First-principles data

Crystal  Space group  Case  Theory  Remark  Result
SnWMoTe6  Cm  -  LDA  -  DOS within ~0.2 eV of E_F 0.343 states/eV per atom
BaGa4Ge3  P4/mmm  -  vdW-DF-C09  -  DOS within ~0.2 eV of E_F 0.339 states/eV per atom
Be2Ta  #191  at the lattice parameters of Be2Zr  PBEsol  -  DOS within ~0.2 eV of E_F 0.395 states/eV per atom; average v_F 4.914 10⁵ m/s; direction-averaged Drude plasma frequency 4.530 eV; in-plane Drude plasma frequency 3.534 eV; intraband plasma frequency ω_p (E ∥ c) 6.049 eV; mean ρ_0 × λ over crystal directions 12.79 10⁻¹⁶ Ω m²
ZrTi2Te6  P-31m  -  HISS  -  DOS within ~0.2 eV of E_F 0.167 states/eV per atom
Ta2Se  P4/nmm  -1.6% uniaxial strain along [110]  PBEsol  -  DOS within ~0.2 eV of E_F 0.683 states/eV per atom
Ir3Rh  #123  -  HISS  -  DOS within ~0.2 eV of E_F 0.667 states/eV per atom; average v_F 7.793 10⁵ m/s
HfV4W  #216  -  r2SCAN+SOC  -  DOS within ~0.2 eV of E_F 1.358 states/eV per atom
B2 NiAl  #221  strained +4.5% in shear between [001] and [110]  PBEsol  -  DOS within ~0.2 eV of E_F 0.414 states/eV per atom; average v_F 7.026 10⁵ m/s; strain energy per atom 10.03 meV per atom; stress in shear 6.007 GPa
AlTaPt2  #25  at the lattice parameters of MgTaPt2  LDA  -  DOS within ~0.2 eV of E_F 0.498 states/eV per atom; average v_F 4.329 10⁵ m/s
InGa3PSb3  P3m1  on the lattice of InGa3PAs3  HSE06  -  DOS within ~0.2 eV of E_F 0.047 states/eV per atom
HfZrSiP  R3m  on the lattice of HfZrAsP  PBEsol+SOC  -  DOS within ~0.2 eV of E_F 0.706 states/eV per atom; average v_F 2.843 10⁵ m/s
NbS2  R-3m  -  HSE06+D3(BJ)  -  DOS within ~0.2 eV of E_F 0.456 states/eV per atom; average v_F 5.660 10⁵ m/s
Ca2Au2AsSb  #156  -  r2SCAN  -  DOS within ~0.2 eV of E_F 0.069 states/eV per atom; G_VRH 28.86 GPa; polycrystalline Young's modulus (Hill) 74.27 GPa; stiffness matrix element C11 142.5 GPa; stiffness matrix element C12 81.62 GPa; stiffness matrix element C13 22.90 GPa
Ni3Sn4  #12  -  TPSS  -  DOS within ~0.2 eV of E_F 0.412 states/eV per atom
ordered Sn0.25Ge0.75  #166  uniaxial [11-20] strain of +3%  r2SCAN  -  DOS within ~0.2 eV of E_F 0.042 states/eV per atom; strain energy per atom 7.159 meV per atom; σ_uniaxial (tensile > 0) 2.904 GPa
HfZrMo2Si2  #8  at the lattice parameters of HfZrTa2Si2  HSE03  -  DOS within ~0.2 eV of E_F 0.470 states/eV per atom
Pt2CuAl  #123  -  r2SCAN+SOC  -  DOS within ~0.2 eV of E_F 0.194 states/eV per atom
Ti2TaNb3  P3m1  on the lattice of Ti2TaW3  optB88-vdW  -  DOS within ~0.2 eV of E_F 1.362 states/eV per atom
InAl2PBi2  #156  -  r2SCAN+D4  -  DOS within ~0.2 eV of E_F 0.079 states/eV per atom
AuCoPd2As2  #115  -  TM  -  DOS within ~0.2 eV of E_F 0.528 states/eV per atom; spin polarization ratio near the Fermi energy 21.02 %; highest spin magnetic moment among all atomic sites 1.389 Bohr magnetons
TaIn  #198  -  TM  -  DOS within ~0.2 eV of E_F 0.860 states/eV per atom
GaAl3N2As2  #35  -  PBEsol  -  DOS within ~0.2 eV of E_F 0.173 states/eV per atom
MoNi6Zn  P4/mmm  -  r2SCAN+rVV10  doubtful: the average over energy may be far from the value at the Fermi level itself, and can even change the other way  DOS within ~0.2 eV of E_F 0.373 states/eV per atom
Nb3Ta2Mo2  #166  -  HSE06  -  DOS within ~0.2 eV of E_F 0.790 states/eV per atom
TaMnTe4  P2/m  -  r2SCAN+rVV10  -  DOS within ~0.2 eV of E_F 0.386 states/eV per atom; spin polarization ratio near the Fermi energy 54.49 %; highest spin magnetic moment among all atomic sites 3.982 Bohr magnetons
VPtGe  #11  (100) plane strained biaxially by +3%  rMS-RPBEl  -  DOS within ~0.2 eV of E_F 0.565 states/eV per atom
YSc2GaO  P4/mmm  -  r2SCAN  -  DOS within ~0.2 eV of E_F 0.685 states/eV per atom; direction-averaged Drude plasma frequency 3.818 eV; in-plane Drude plasma frequency 3.759 eV; intraband plasma frequency ω_p (E ∥ c) 3.935 eV; mean ρ_0 × λ over crystal directions 13.22 10⁻¹⁶ Ω m²; resistivity–mean free path product in the basal plane 13.29 10⁻¹⁶ Ω m²
TaAl  #198  at the lattice parameters of TaSi  r2SCAN  -  DOS within ~0.2 eV of E_F 0.692 states/eV per atom
LaNiN  #131  -  BEEF-vdW  -  DOS within ~0.2 eV of E_F 0.456 states/eV per atom
Ti3Cu  Pm-3n  -  MS2  -  DOS within ~0.2 eV of E_F 1.181 states/eV per atom
In2AlP3  #164  (0001) plane strained biaxially by -2%  HSE06  -  DOS within ~0.2 eV of E_F 0.374 states/eV per atom
WRh2Al  #123  -  OFR2  -  DOS within ~0.2 eV of E_F 0.299 states/eV per atom; average v_F 6.198 10⁵ m/s